Calculated properties

hydroxylated α-Al2O3(0001) slab carrying 15.3 bridging OH groups per square nanometer of surface, surface O atom (bonded to H, and to Sn of the adsorbate; 3.2 Å above the adsorbate-free surface's top heavy atom) beside reacted SnF4 (split into F3HOSn (with OH from the slab, on O) and F (on Al)), surface coverage 0.73 nm⁻² by r2SCAN on r2SCAN+rVV10 geometries (remark: other products may be lower; less sure, as electrons probably drifted into a level that the hole pulls down) -> net Bader charge of the core-ionized oxygen atom, core-hole charge included -0.73 e
Lu-doped layered hexagonal AlN (16.7% of cation sites, layers held flat), εxx = εyy = -1% referred to the wurtzite phase's (0001) plane, one SQS realization, Al40Lu8N48 by LDA (remark: not checked against measurements) -> cell length a 3.157 Å, unit-cell dimension along the c axis 4.546 Å
reaction Ni(acac)* → Ni(CH3C(O)CC(CH3)O)* + H* on Al/Ni-terminated NiAl(110), acac: acetylacetonate by optB88-vdW//rev-vdW-DF2 (remark: the same calculation in rev-vdW-DF2 missed its lab check; the barrier may be too low, as DFT didn't follow the whole path) -> transition-state energy relative to the adsorbed reactant 1.14 eV
a 4-atom Al cluster on Al(111), lowest heaped or upright form by r2SCAN+rVV10 -> closest Al···Al contact within the cluster 2.62 Å, distance to the nearest surface Al atom 2.64 Å, Hirshfeld-partitioned net spin moment on the supported cluster 0.0 μB, cluster–support adhesion energy, E_adh (gas-phase cluster fixed in the adsorbed geometry as reference, positive for binding) 6.44 eV
wurtzite ZnO with 25% Cd on the cation sublattice, no applied stress, one quasirandom Zn36Cd12O48 supercell, lowest-energy route found for polarity inversion of 48 f.u., path unconstrained by r2SCAN+rVV10 (remark: not checked against measurements) -> ferroelectric switching barrier 58.3 meV per formula unit
B2 CuSc (Pm-3m, #221) by r²SCAN (remark: not checked against measurements) -> G/A (ballistic) across (001) 0.728 ×10¹⁵ S/m², G/A (ballistic) across (110) 0.809 ×10¹⁵ S/m², G/A (ballistic) across (111) 0.836 ×10¹⁵ S/m², orientation-averaged ballistic conductance per unit area 0.805 ×10¹⁵ S/m²
an adlayer of CH3CH(CH2)CH3 on Al/Sc-terminated Al3Sc(111), 1.16 nm² cell by RPBE//rev-vdW-DF2 (remark: not checked against measurements; the surface itself rearranges; a forced packing, past saturation) -> average formation energy per adsorbate at a coverage of 6.0 nm⁻², relative to gas-phase CH4 and H2 4.83 eV
a-In–Ga–Zn–O with cation ratio In:Ga:Zn = 2:1:1, Ga atom (bonded to 5 O; 3.72 Å from the defect) at an O vacancy (charge 0; the missing O was bonded to 2 Ga and 1 Zn; nearest metals Ga at 1.4 Å, Ga at 1.5 Å, Zn at 2.1 Å, Ga at 2.8 Å and Ga at 3.7 Å) by LAK on r2SCAN geometries (remark: such values missed their lab check; a learned potential made the glass; the sign means little, as η is near 1) -> ⁷¹Ga quadrupolar coupling constant C_Q 9.3 MHz
the head-to-tail 90° domain wall on (101) in polar orthorhombic (Pca21) HfO2, a twin that exchanges a and c, by the operation (c,-b,a) by HSE06 on r2SCAN+rVV10 geometries (remark: not checked against measurements) -> computed bandgap energy (of a single domain, on the supercell's k-mesh) 6.07 eV, computed bandgap energy (with the walls, on the supercell's k-mesh) 5.65 eV, VBM shift relative to a single domain 0.34 eV, change in conduction band minimum from the single-domain value -0.08 eV, size of the potential step across the wall 0.18 eV
gaseous Zn(SiH3)2, name: bis(silyl)zinc by ωB97M-V//ωB97X-D3(BJ) (remark: not checked against measurements) -> vertical IE 8.86 eV, adiabatic ionisation energy 8.32 eV, AEA 0.42 eV, VDE (anion) 1.09 eV
overall reaction Ti(CH3)Cl3 (g) + 6SiHCl3 (g) → TiSi2 (s) + SiCl3CH3 (g) + 3SiCl4 (g) + 6HCl (g) by ωB97M-V with measured sublimation enthalpies and rev-vdW-DF2's formation energy of the solid (remark: this method missed its lab check) -> ΔH(298 K) of reaction 2.64 eV
α-TeO2 (P41212), Ge on Te's site by DD-RSH-CAM -> nearest-neighbor Ge-O distance (charge state 0) 1.71 Å, germanium displacement from the lattice site in the 0 charge state 0.52 Å, nearest-neighbor Ge-O distance (charge state -2) 1.89 Å, germanium displacement from the lattice site in the -2 charge state 0.02 Å
Zr5AlSn3 (P63/mcm), r2SCAN structure by HSE06 + Boltzmann transport with a constant mean free path (remark: not checked against measurements) -> relative resistivity change in a transverse magnetic field (orbital effect, averaged over three axes, B times mean free path of 100 T nm) 4.3 %, relative resistivity change in a transverse magnetic field (orbital effect, averaged over three axes, B times mean free path of 1000 T nm) 84 %, orbital magnetoresistance with field parallel to current (average of three axes, B times mean free path = 100 T nm) 1.7 %, orbital magnetoresistance with field parallel to current (average of three axes, B times mean free path = 1000 T nm) 25 %
product complex for the gas-phase protonolysis reaction WCl5 + N2H4 → W(NH2NH)Cl4 + HCl, S = 1/2 by ωB97X-D3(BJ) -> distance between the H and Cl atoms that become bonded in the reaction 1.31 Å, Mayer bond order of the new H–Cl bond made by the reaction 0.92
gaseous SnH2(CO) by PBE0-D3(BJ) -> Sn-H internuclear separation (center-ligand) 1.771 Å, Sn-C internuclear separation (center-ligand) 2.317 Å, intrinsic atomic orbital partial charge on the central tin 0.17 e, net Bader charge on the Sn center 0.84 e
bare (010) face of beta-Ga2O3, surface Ga atom (bonded to 3 O, and to Cl of the adsorbate; 0.1 Å below the adsorbate-free surface's top heavy atom; one of 2 alike) beside the adsorbed product of the step HfCl4 → HfCl3* + Cl*, surface coverage 0.73 nm⁻² by HSE06 ΔSCF on r2SCAN+rVV10 geometries (remark: its lab check passed, but had no case like this; the surface is metastable, as it has a lower form; its calibration, in a metal, may not carry over; the product may have lower forms) -> EB(Ga 2p3/2) (adsorbate-free surface E_vac = 0, calibrated to one experimental line) 1123.88 eV